crystal & symmetry & system & method & remark & result \\
\hline
ZnInGaO4 & R3m & indium-site beryllium, ordered model, charge -1, Be relaxed off the site & r2SCAN & - & distance r(Be–O) to the 3 nearest O atoms adjacent to Be or to its site before relaxation 1.64 Å; Be–O bond-stretching force constant k (3 closest O among the neighbours of Be and of its original site) 5.3 eV/Å²; distance r(Be–O) to the 4th–6th closest O (counting the neighbours of Be and those of its starting position) 2.86 Å; longitudinal spring constant between beryllium and its 4th through 6th nearest oxygen atoms among the neighbors of its relaxed and initial positions -1.2 eV/Å² \\
α-cristobalite SiO2(101) with 4.9 single silanols per nm² & - & etch step (*O)2Si(OH)2 + H3PO4(g) → (*O)Si(OH)2(OPO(OH)2) + *OH (H3PO4 breaking the Si-O back bond; once the site has reacted with 1 H2O), 1.63 nm² cell & ωB97M-V//r²SCAN+rVV10 with a CCSD(T) cluster correction & not checked against measurements & initial-state adsorption energy E_ads (negative values indicate binding) -1.44 eV; ΔE_rxn (separated reactants → product) -0.72 eV \\